Simulation summary

Formula	Space group	System	Theory	Result
Ag2GeSTe2	Cmc21	(100) surface, 19.5 Å film	HSEsol	electron affinity 4.45 eV
orthorhombic NiAg2Cu5	#47	neutral interstitial carbon, vs. pure elements, 32 atoms/cell	SevenNet-l3i5 (machine-learned potential)	formation energy 1.08 eV
zircon-type lutetium vanadate	#141	titanium at the lutetium position, 1/6 substitution	HSE06	calculated gap between filled and empty levels 2.228 eV; net spin moment of the cell 1 μB; largest spin moment on one atom 0.878 μB
GeSi6C	R3m	-	LDA	density of states within about 0.2 eV of the Fermi level 0.051 states/eV per atom